Calculated properties

Within HSE06 hybrid DFT, Ba2MgF6 (P-3m1) is found to have a formation energy from the elements of -3.9 eV/atom. Within r2SCAN meta-GGA, tetragonal EuCu₂Si₂ (I4/mmm) is found to have a formation energy from the elements of -0.5 eV/atom. orthorhombic Ba₄NI₅ (I222) was studied in r²SCAN+rVV10, where its crystal density equals 4.44 g/cm³, its energy relative to competing phases equals 36 meV atom⁻¹ and its atomization energy per atom equals 3.88 eV/atom. Within r2SCAN meta-GGA, tetragonal Fe₃Pd (P4/mmm) is found to have a maximum local magnetic moment of 3.15 Bohr magnetons, a magnetization of 2.07 T, an absolute value of the spin polarization at EF of 53 % and a ferromagnetic stabilization energy relative to the lowest competing magnetic order of 139 meV per magnetic atom.